With r2SCAN, we obtain for a freestanding (110) thin film (t = 1.77 nm) of cubic Cu (Fm3̄m) (14-atomic-layer film with current flowing along [001] at 300 K) (remark: not checked against measurements) a ballistic conductance per width (Fermi level shifted by -0.2 eV) of 21.5 G₀/nm, a ballistic conductance per width (Fermi level shifted by -0.1 eV) of 21.7 G₀/nm, a ballistic conductance per width (Fermi level shifted by +0.1 eV) of 22.7 G₀/nm and a ballistic conductance per width (Fermi level shifted by +0.2 eV) of 22.8 G₀/nm.

Calculations on the reaction C4H10O3P* + H* → BuPO3H2 at a full inhibitor layer of butylphosphonic acid (bound by BuPO3H2 + OH* → PC4H10O3* + H2O; 5.4 per nm²) on amorphous Al₂O₃ with 7.2 OH/nm² (1.11 nm² periodic slab model) with transition-state theory on optB88-vdW//r2SCAN+rVV10 (remark: r2SCAN+rVV10 missed its lab check on layers' densities and losses; a higher saddle may lie on the way; one patch of a glass that a learned potential made; other bonds change too; the loss may only thin the layer; the slab has a lower form) yield a log10 of the net rate per site in s⁻¹, ignoring competing reactions (150 °C) of 0.5, a log10 of the net rate per site in s⁻¹, ignoring competing reactions (250 °C) of 2.9, a log10 of the net rate per site in s⁻¹, ignoring competing reactions (350 °C) of 4.5 and a log10 of the net rate per site in s⁻¹, ignoring competing reactions (450 °C) of 5.7.

With r2SCAN+rVV10 with HSE06 band edges, we obtain for P_Mo in 2H-MoS₂ (remark: this method missed its lab check on levels) a zero phonon line (electron capture at charge 0) of 1.06 eV, a relaxation energy (electron capture at charge 0) of 0.05 eV and an emission width at 300 K (electron capture at charge 0) of 0.12 eV.

Calculations on the gas-phase reaction Al(CH3)3 + SiH3OH → Al(OSiH3)(CH3)2 + CH4 (second reactant: a molecular model of a lone silanol, in its smallest model; surface modeled: silica) with ωB97X-D3(BJ) yield an activation entropy at 298 K and 1 bar (from separated reactants, singlet path) of -163.4 J/(mol K) and a zero-point contribution to the activation enthalpy (from separated reactants, singlet path) of -1.0 kJ/mol.

With ωB97M-V//ωB97X-D3(BJ), we obtain for gas-phase bond cleavage in ZrCl₃Br⁻ yielding ZrCl₂Br + Cl⁻ (remark: not checked against measurements) a dissociation energy at 0 K of 3.02 eV.

With PBEsol, we obtain for the (011) twin boundary of monoclinic ZrO₂ (remark: not checked against measurements; the cut leaves faces that lie above the crystal's plain ones; may depend on the cell's size) a work of separation of 2.73 J/m².

With transition-state theory on HSE06-D3(BJ)//r2SCAN+rVV10, we obtain for the etch step (*GeH)(*Si)2SiF + HF(g) + H2O(g) → (*GeH)(*Si)SiF2 + *SiH + H2O(g) (HF breaking the Si-Si back bond, with H2O as the proton's relay) on Si₀.₅Ge₀.₅(100)-2×1 with one H saturating the dangling bond of each dimer atom (scission of the 2.36 Å bond at the Si center initially coordinated by one F (1.62 Å), two Si (2.35, 2.36 Å) and one Ge (2.46 Å), 1.22 nm² cell) (remark: r2SCAN+rVV10 missed its lab check on barriers; one random arrangement of the alloy) a log10 of the rate constant of crossing the barrier in s⁻¹ (from the adsorbed state, 25 °C) of -9.3, a log10 of the rate constant of crossing the barrier in s⁻¹ (from the adsorbed state, 250 °C) of -0.7 and a log10 of the rate constant of crossing the barrier in s⁻¹ (from the adsorbed state, 600 °C) of 3.8.

Calculations on Cl_Si in orthorhombic PtSi (Pnma) with RPBE (remark: not checked against measurements; the crystal distorts easily, so it may depend on the cell) yield a formation energy relative to that of Cl's most stable site (extreme Pt-rich limit, where a native defect costs no energy) of 0.00 eV, a formation energy relative to that of Cl's most stable site (extreme Si-rich limit, where a native defect costs no energy) of 0.23 eV and a formation energy relative to that of Cl's most stable site (chemical potentials midway between their two extremes) of 0.00 eV.

Calculations on the gas-phase reaction GeCl3(OSiMe3) → GeCl3 + OSiMe3 with ωB97M-V//PBE0-D3(BJ) (remark: not checked against measurements) yield a bond dissociation enthalpy at 298 K of 426.2 kJ/mol, a Gibbs energy of reaction at 298 K and 1 bar of 370 kJ/mol, a Gibbs energy of reaction at 500 K and 1 bar of 330 kJ/mol and a Gibbs energy of reaction at 700 K and 1 bar of 290 kJ/mol.

Calculations on adsorbed C atom on C-precovered Mo(321), precoverage 9.0 × 10¹⁴ cm⁻² (periodic surface cell of 1.11 square nanometres) with optB88-vdW//rev-vdW-DF2 (remark: the same calculation in rev-vdW-DF2 missed its lab check on clean surfaces; the surface itself rearranges; the layer rearranges into a higher form than its reference, and a lower one may exist; the search may have missed a lower arrangement of the layer; may include a further rebuilding of the surface) yield a formation energy (against CH4(g) and H2(g)) of 1.76 eV and a change in adsorption energy from the clean surface (positive if weaker) of 0.72 eV.

Calculations on the reaction O-H* + Hf(NMe2)4 → O-Hf(NMe2)3* + HNMe2 (Hf(NMe2)4 = tetrakis(dimethylamido)hafnium) on amorphous Ta₂O₅ with 4.7 OH/nm² (cell footprint 1.27 nm², gas pressure set to 10 Pa) with transition-state theory on ωB97M-V//r2SCAN+rVV10 (remark: not checked against measurements; an upper limit; one patch of a glass that a learned potential made; the slab has a lower form; with estimated vibrations) yield a Arrhenius activation energy of desorption of the gaseous product (250 °C) of 0.60 eV and a log10 of the rate constant of desorption of the gaseous product in s⁻¹ (250 °C) of 12.5.

With ωB97X-D3(BJ), we obtain for gaseous WF4Cl2⁺ (doublet, cation of: dichlorotetrafluorotungsten) a shortest W-F distance (center to ligand) of 1.796 Å, a longest W-F distance (center to ligand) of 1.810 Å, a W-Cl distance (center to ligand) of 2.358 Å, a Cl-W-Cl angle of 66 degrees, a smallest Cl-W-F angle of 91 degrees and a largest Cl-W-F angle of 157 degrees.